Crystal; Symmetry; System; Functional; Computed minimum direct band gap [eV]; lab value
rutile SnO2; P42/mnm, #136; -; HSE06@PBE; 2.753; band gap = 3.7 eV (rutile, 0 K)
Si9C; R3m, #160; (11-20) face, 3.7 Å thick layer; r²SCAN; 0.844; -